First-principles data

With r2SCAN, we obtain for orthorhombic iron diboride in Pnma, orthorhombic a position of the strongest Raman peak of 710 1/cm, a percentage share of the strongest Raman line in the spectrum's area of 31, a scattering efficiency of the strongest Raman-active phonon of 19000 ×10⁻⁹ per cm per sr, a summed Raman efficiency ΣS_i (all peaks) of 62000 ×10⁻⁹ per cm per sr and an orientationally averaged clamped-ion permittivity of 30.37.